First-principles data

When Sn on Si's site next to interstitial Si in diamond cubic Si in Fd-3m (charge +1, spin 1/2, about Cs symmetry, nucleus: Si with 4 Si at 2.35 to 2.38 Å, 3.06 Å from the atom with the most spin, mean of 2 alike) is calculated with r2SCAN on HSE06 geometries (remark: this charge is never the stable one; the isotropic part lacks core polarization), the isotropic ²⁹Si hyperfine coupling a is -16.0 MHz and the axial ²⁹Si hyperfine coupling b (A∥ = a + 2b) is -1.48 MHz.